With DFT-r2SCAN, we obtain for NdPt4In [F-43m] an unscreened intraband plasma energy of 3.47 eV, a fraction of incident sunlight absorbed by an opaque specimen of 42 %, a luminous transmittance of a 10 nm thick film of 15 % and an interband ε2 averaged over 800–2500 nm of 39.
Calculations on Tl2ThU3O12 [R-3m] with DFT-r2SCAN yield an average Bader volume of Tl of 37.6 Å^3, an average Bader volume of Th of 18.8 Å^3, an average Bader volume of U of 14.4 Å^3 and an average Bader volume of O of 17.3 Å^3.
Calculations on MnAuZn4 [P6/mmm] with DFT-r2SCAN yield an absorption cross section per unit volume of a small sphere in water from 400 to 700 nm of 13 μm²/μm³ and an absorption cross section per unit volume of a small sphere in water from 700 to 1350 nm of 4.3 μm²/μm³.
Calculations on Tl2PbMnO6 [R3] with DFT-r2SCAN yield an electron mass m* in the basal (ab) plane of 0.83 m0 and a me*[001] of 0.56 m0.